At the CHGNet 0.3.0 (machine-learned potential) level, IrRh<sub>3</sub>Al<sub>12</sub> in No. 44 (+1.8% shear, axes [100] and [001]) shows a strain energy of 0.070 meV per atom and a σ<sub>shear</sub> of 0.100 GPa.
At the PBEsol level, V<sub>3</sub>Co in No. 223 (+2% biaxial strain parallel to (110)) shows an atomic volume of 12 A^3/atom.
At the HSE06 level, MgPbZn2Se2S2 in Cm shows a m<sub>e</sub>* of 0.26 m₀.
According to PET-OMat-S (machine-learned potential), orthorhombic Ag1 Al6 Pt1 Ru2 in #38 (remark: without LO-TO splitting) has a highest-frequency Γ mode without LO–TO splitting of 394 cm-1.
At the HSE06 level, Hf<sub>2</sub>Co<sub>4</sub>MgZn in No. 38 shows an E<sub>f</sub> of 0.0 eV/atom.
According to r2SCAN, MgLa<sub>2</sub>HfO<sub>6</sub> in No. 146 (in the unit cell of MgY<sub>2</sub>HfO<sub>6</sub>) has a calculated band gap E<sub>g</sub> of 5.1 eV.
According to PBEsol, MnCu3Zn4 in P4/mmm has a calculated band gap E<sub>g</sub> of 0.0 eV.
At the PBEsol level, FeCo<sub>2</sub>B in No. 62 shows a d<sub>max</sub> from Co to its first coordination shell of 2.032 angstrom.
At the PBEsol level, KAuS<sub>2</sub> in No. 63 (in the unit cell of RbAuS<sub>2</sub>) shows a m<sub>e</sub>* of 0.55 m₀.
At the r2SCAN level, Na<sub>3</sub>SiH<sub>7</sub> in No. 127 shows a mass per unit volume of 1.542 g/cm3, an average nearest-neighbor distance of 1.881 angstrom, a unit-cell parameter a of 6.788 angstrom, a lattice constant c of 4.867 angstrom and a first-shell ⟨d⟩ at the Na site of 2.444 angstrom.
According to PBEsol, K<sub>3</sub>Ag<sub>2</sub>AuAs<sub>2</sub> in No. 1 has a hole effective mass (harmonic mean over directions) of 0.411 m₀ and an E − E(C2/m ordering) of 1.447 meV per atom.
At the PBEsol level, a sheet of Sn2GeSe6 (+1% biaxial strain in its plane) shows an electron affinity (EA) of 5.5 eV.
According to PET-OMat-S (machine-learned potential), ZnAl<sub>2</sub>SnN<sub>4</sub> in No. 8 has a G<sub>VRH</sub> of 87.42 GPa, a polycrystalline Young's modulus (Hill) of 221.7 GPa, a maximum zone-centre vibrational frequency of the computational cell of 684.9 cm-1, a ΔE relative to the Pm ordered structure (46% unlike pairs) of -23.18 meV per atom, a Poisson's ratio (Voigt–Reuss–Hill average) of 0.268 and a longitudinal sound velocity v<sub>l</sub> (polycrystalline) of 7.417 km/s.
According to PBEsol, TaNi<sub>7</sub> in No. 225 (+1.5% strain applied along the [110] axis) has a density of states within about 0.2 eV of the Fermi energy of 1.311 states/eV per atom, a strain energy of 1.860 meV per atom and a stress along the uniaxial loading direction (positive for tension) of 3.552 GPa.
According to r2SCAN, Cr<sub>2</sub>VWN<sub>4</sub> in No. 156 has a mass per unit volume of 7.770 g/cm3, an average nearest-neighbor distance of 1.878 angstrom, a unit-cell parameter a of 3.158 angstrom, a lattice constant c of 9.771 angstrom and a ⟨d<sub>NN</sub>⟩ (V site, 4-fold coordination) of 1.893 angstrom.
At the PBEsol level, ordered Mg<sub>0.5</sub>Zn<sub>0.5</sub>O in No. 59 shows a calculated band gap E<sub>g</sub> of 2.3 eV. Measurements on Mg0.5Zn0.5O (alloy) find a band gap of 4.5 eV (film, metastable solid solution).